With r²SCAN, we obtain for H interstitial in amorphous InGaZnO4 (cooling rate 270 K/ps) (charge -1, with H bonded to Ga at 1.55 Å, and 2.71 Å from the nearest O) (remark: a learned potential made the glass; this method's wavenumbers just missed their lab check) a frequency of the highest harmonic H mode of 1920 1/cm and a net Bader charge of H of -0.38 e.

With r²SCAN, we obtain for H interstitial in amorphous In-Ga-Zn-O (In:Ga:Zn = 1:1:2) (charge -1, with H bonded to Zn at 1.69 Å, Zn at 1.72 Å, and 2.66 Å from the nearest O) (remark: a learned potential made the glass; this method's wavenumbers just missed their lab check) a frequency of the highest harmonic H mode of 1460 1/cm and a net Bader charge of H of -0.46 e.

With r²SCAN, we obtain for an O vacancy holding one H in amorphous In-Sn oxide (In:Sn = 9:1) (charge -1, with H bonded to Sn at 1.98 Å, In at 2.07 Å, and 2.48 Å from the nearest O) (remark: a learned potential made the glass; this method's wavenumbers just missed their lab check) a frequency of the highest harmonic H mode of 1137 1/cm and a net Bader charge of H of -0.50 e.

With r²SCAN, we obtain for hydrogen-occupied oxygen vacancy (one H) in a-In-Ga-Zn-O, metal atomic ratio In:Ga:Zn = 1:3:6 (charge +1, with H bonded to In at 1.86 Å, In at 2.30 Å, and 2.61 Å from the nearest O) (remark: a learned potential made the glass; this method's wavenumbers just missed their lab check) a frequency of the highest harmonic H mode of 1313 1/cm and a net Bader charge of H of -0.46 e.

Calculations on interstitial H in amorphous Ga-Zn oxide (Ga:Zn = 5:1) (charge -1, with H bonded to Ga at 1.55 Å, and 2.35 Å from the nearest O) with r²SCAN (remark: a learned potential made the glass; this method's wavenumbers just missed their lab check) yield a frequency of the highest harmonic H mode of 1967 1/cm and a net Bader charge of H of -0.41 e.

With r²SCAN, we obtain for V_OH defect (one H inside an O vacancy) in amorphous Ga2O3 (charge +1, with H bonded to Ga at 1.58 Å, Ga at 1.81 Å, and 2.23 Å from the nearest O) (remark: a learned potential made the glass; this method's wavenumbers just missed their lab check) a frequency of the highest harmonic H mode of 1979 1/cm and a net Bader charge of H of -0.46 e.

With r²SCAN, we obtain for hydrogen-occupied oxygen vacancy (one H) in a-In-Ga-Zn-O, metal atomic ratio In:Ga:Zn = 2:1:1 (charge -1, with H bonded to In at 1.77 Å, and 2.47 Å from the nearest O) (remark: a learned potential made the glass; this method's wavenumbers just missed their lab check) a frequency of the highest harmonic H mode of 1544 1/cm and a net Bader charge of H of -0.41 e.

With r²SCAN, we obtain for interstitial H in amorphous Ga-Zn-O with an Ga/Zn atomic ratio of 1/5 (charge -1, with H bonded to Zn at 1.62 Å, Zn at 1.76 Å, and 2.61 Å from the nearest O) (remark: a learned potential made the glass; this method's wavenumbers just missed their lab check) a frequency of the highest harmonic H mode of 1732 1/cm and a net Bader charge of H of -0.42 e.

Calculations on interstitial H in amorphous In-Zn-O with an In/Zn atomic ratio of 5/1 (charge -1, with H bonded to In at 1.87 Å, In at 1.92 Å, and 2.61 Å from the nearest O) with r²SCAN (remark: a learned potential made the glass; this method's wavenumbers just missed their lab check) yield a frequency of the highest harmonic H mode of 1615 1/cm and a net Bader charge of H of -0.47 e.

Calculations on an O vacancy holding one H in amorphous Ga-Zn oxide (Ga:Zn = 1:1) (charge +1, with H bonded to Zn at 1.67 Å, Zn at 1.68 Å, and 2.90 Å from the nearest O) with r²SCAN (remark: a learned potential made the glass; this method's wavenumbers just missed their lab check) yield a frequency of the highest harmonic H mode of 1536 1/cm and a net Bader charge of H of -0.42 e.

Calculations on H interstitial in amorphous In-Ga-Zn-O (In:Ga:Zn = 2:1:3) (charge -1, with H bonded to Zn at 1.61 Å, In at 1.85 Å, and 2.39 Å from the nearest O) with r²SCAN (remark: a learned potential made the glass; this method's wavenumbers just missed their lab check) yield a frequency of the highest harmonic H mode of 1783 1/cm and a net Bader charge of H of -0.41 e.

Calculations on H interstitial in amorphous In-Ga-Zn-O (In:Ga:Zn = 1:3:2) (charge -1, with H bonded to Ga at 1.82 Å, In at 2.10 Å, and 2.35 Å from the nearest O) with r²SCAN (remark: a learned potential made the glass; this method's wavenumbers just missed their lab check) yield a frequency of the highest harmonic H mode of 1191 1/cm and a net Bader charge of H of -0.52 e.

Calculations on hydrogen-occupied oxygen vacancy (one H) in a-In-Ga-Zn-O, metal atomic ratio In:Ga:Zn = 1:2:1 (charge -1, with H bonded to Ga at 1.58 Å, Ga at 1.98 Å, and 2.35 Å from the nearest O) with r²SCAN (remark: a learned potential made the glass; this method's wavenumbers just missed their lab check) yield a frequency of the highest harmonic H mode of 1845 1/cm and a net Bader charge of H of -0.45 e.

With r²SCAN, we obtain for H interstitial in amorphous In-Ga-Zn-O (In:Ga:Zn = 4:2:3) (charge -1, with H bonded to In at 1.86 Å, In at 2.12 Å, and 2.44 Å from the nearest O) (remark: a learned potential made the glass; this method's wavenumbers just missed their lab check) a frequency of the highest harmonic H mode of 1414 1/cm and a net Bader charge of H of -0.46 e.

Calculations on hydrogen-occupied oxygen vacancy (one H) in a-In-Ga-Zn-O, metal atomic ratio In:Ga:Zn = 5:1:6 (charge -1, with H bonded to Zn at 1.87 Å, In at 2.00 Å, and 2.38 Å from the nearest O) with r²SCAN (remark: a learned potential made the glass; this method's wavenumbers just missed their lab check) yield a frequency of the highest harmonic H mode of 1129 1/cm and a net Bader charge of H of -0.50 e.

Calculations on interstitial H in amorphous In-Ga-O with an In/Ga atomic ratio of 2/1 (charge -1, with H bonded to In at 1.78 Å, In at 1.93 Å, and 2.48 Å from the nearest O) with r²SCAN (remark: a learned potential made the glass; this method's wavenumbers just missed their lab check) yield a frequency of the highest harmonic H mode of 1728 1/cm and a net Bader charge of H of -0.42 e.